LDA gives InPS2Se2 (P1) an energy of formation of -0.33 eV per atom.